{"formula": "NaCl₃", "sg": "R3̄m, rhombohedral", "case": "ε = +1% along [11̄00], all other strain components zero", "xc": "HSE06 hybrid DFT", "effective mass of electrons [m0]": 0.75}
{"formula": "Pb2HfZrO6", "sg": "Fm-3m", "xc": "HSE06 hybrid DFT", "effective mass of electrons [m0]": 0.28}
{"formula": "MnGeO₂", "sg": "Cmc2₁, orthorhombic", "case": "(010) plane strained biaxially by +1%", "xc": "rev-vdW-DF2", "effective mass of electrons [m0]": 0.40}
{"formula": "C₄H₁₂F₄O₂Se₂Sn₂", "sg": "P1̄, triclinic", "case": "ε = +2.4% along [100], all other strain components zero", "xc": "r²SCAN+D3(BJ)-ATM", "effective mass of electrons [m0]": 1.81}
{"formula": "ordered Ge₁.₅Si₁.₅N₄", "sg": "R3, rhombohedral", "case": "ε = +3% along [0001], all other strain components zero", "xc": "DFT (PBEsol)", "effective mass of electrons [m0]": 0.31}
{"formula": "C₁₂H₂₄N₂S₂", "sg": "P1̄, triclinic", "case": "under 1.5 GPa", "xc": "DFT-LDA", "effective mass of electrons [m0]": 3.22}
{"formula": "MgC2", "sg": "P42/mnm", "case": "+3% biaxial strain in the (100) plane", "xc": "DFT (PBEsol)", "effective mass of electrons [m0]": 0.44}
{"formula": "ordered MgSe₀.₁₂₅Te₀.₈₇₅", "sg": "Fmm2, orthorhombic", "xc": "WC", "effective mass of electrons [m0]": 0.17}
{"formula": "ordered MgTe₀.₂Se₀.₈", "sg": "Immm, orthorhombic", "case": "(100) plane strained biaxially by +1%", "xc": "DFT (PBEsol)", "remark": "doubtful", "effective mass of electrons [m0]": 0.28}
{"formula": "ZrPbO₃", "sg": "Amm2, orthorhombic", "case": "ε = +1.5% along [001], all other strain components zero", "xc": "r²SCAN+SOC", "effective mass of electrons [m0]": 0.40}
{"formula": "Ga₂S₂Te", "sg": "I4₁md, tetragonal", "case": "+0.5% [100] uniaxial strain", "xc": "DFT (PBEsol)", "remark": "doubtful", "effective mass of electrons [m0]": 0.38}
{"formula": "SnTi₄S₁₀", "sg": "C2/m, monoclinic", "case": "(001)-plane biaxial strain: +3.6%, cell clamped out of plane", "xc": "rev-vdW-DF2", "remark": "doubtful: the gap is so narrow that the bands may be inverted", "effective mass of electrons [m0]": 0.74}
{"formula": "TlSc₂RbSe₄", "sg": "P6̄m2, hexagonal", "xc": "r2SCAN meta-GGA", "effective mass of electrons [m0]": 0.84}
{"formula": "HgCdMg₂Te₄", "sg": "I4̄, tetragonal", "case": "(001) plane strained biaxially by +3%", "xc": "DFT (PBEsol)", "effective mass of electrons [m0]": 0.10}
{"formula": "cubic Hf₃N₄", "case": "+1.2% [111] uniaxial strain", "xc": "MGGAC", "effective mass of electrons [m0]": 0.41}
{"formula": "ZnCa₂S₃", "sg": "P3̄m1, trigonal", "xc": "BLYP", "effective mass of electrons [m0]": 0.29}